r²SCAN+rVV10 shifted to the HSE06 gap run on Cs2LiCuCl6 in I4/mmm finished: 589 nm refractive index = 0.88
r²SCAN shifted to the HSE06 gap run on Au3 C2 O8 in P21/c, monoclinic finished: 589 nm refractive index = 1.48
r²SCAN shifted to the HSE06 gap run on Fe1 K1 Lu1 S3 in Cm, monoclinic finished: refractive index at 589 nm for light polarized at 33° to a = 2.10, b-axis refractive index at 589 nm = 2.26, RI at 589 nm (51° from the c axis) = 2.79
r²SCAN+U shifted to the HSE06 gap run on Cr1 O24 P6 Ti5 in P1, triclinic finished: 589 nm refractive index = 1.25
r²SCAN+rVV10 shifted to the HSE06 gap run on Br10 K4 O1 Ru2 in I4/mmm, tetragonal finished: 589 nm refractive index = 3.65
r²SCAN shifted to the HSE06 gap run on Cu1 Li4 O6 Os1 in C2, monoclinic finished: 589 nm refractive index = 1.05
r²SCAN shifted to the HSE06 gap run on Ir1 Li4 O6 Ru1 in C2, monoclinic finished: 589 nm refractive index = 0.91
r²SCAN shifted to the HSE06 gap run on K3Ru2O6 in R3 finished: 589 nm refractive index = 2.21
r²SCAN shifted to the HSE06 gap run on Cr1 F12 Rb6 in P-1, triclinic finished: RI at 589 nm (20° from the c axis) = 1.49
r²SCAN+rVV10 shifted to the HSE06 gap run on Br8 Cu2 Pu1 in C2/m, monoclinic finished: 589 nm refractive index = 2.80
r²SCAN+rVV10 shifted to the HSE06 gap run on LaAsOSe2 in P4/nmm finished: 589 nm refractive index = 1.79